Calculated properties

compound  space group  system  experiment  functional  remark  enthalpy of formation [eV per atom]
Cr3Pt5  #65  -  -  HSE  -  -0.4
SrCa3Cu2Sb2  #115  -  -  HSE  -  -0.6
Ca3SO5  #44  -  -  r²SCAN  -  -2.1
LaTaN2O  #11  -  -  MACE-MPA-0 (machine-learned potential)  -  -2.0
Cu2HgGeS3Se  #8  -  -  r²SCAN  -  -0.4
SrSnO3  Imma  -  -  GGA-PBEsol  -  -2.3
Mg3BePo4  #215  -  -  GGA-PBEsol  -  -0.4
Hf2Ni2Zn3  #12  -  -  DFT-LDA  doubtful: it includes the strain energy of another functional's geometry  -0.4
YAgS2  #156  -  -  r²SCAN  -  -1.6
LaI3  #63  -  formation enthalpy -668.9 kJ/mol, or -1.733 eV/atom (298 K)  HSE06+D3(BJ)  doubtful: it includes the strain energy of another functional's geometry  -2.1
TaPt2S3Se3  Cm  sheet, 1 layer  -  SCAN+rVV10  doubtful: it includes the strain energy of another functional's geometry  -0.6
Pd2AlS3  #8  -  -  HSE  doubtful: it includes the strain energy of another functional's geometry  -0.7
hexagonal YGaO3  #185  -  -  SCAN  doubtful: it includes the strain energy of another functional's geometry  -3.1
Hg4N2ICl  #194  -  -  SOGGA  -  0.1
Ba2CuGa3Ge4  #115  -  -  r²SCAN  -  -0.4
Y2Al3  Cmcm  -  -  HSE  doubtful: it includes the strain energy of another functional's geometry  -0.5